Computed values

La2CuPaO6 in P63/mmc, temperature: 300 | Boltzmann equation in PET-MAD, on a structure that the potential relaxed and DFT didn't | mean lattice thermal conductivity with one isotope of each element at 300 K by the Boltzmann equation in a learned potential 5.82 W/(m K) | mean width of the phonons, as a share of their frequency, at 300 K by the Boltzmann equation in a learned potential 2.8 % | share of the lattice thermal conductivity that is tunnelling between modes at 300 K by the Boltzmann equation in a learned potential 6 % | share of the heat-carrying phonons' scattering that is by four-phonon collisions at 300 K by the Boltzmann equation in a learned potential 7 % | free path beyond which half of the heat is carried at 300 K by the Boltzmann equation in a learned potential 32.1 nm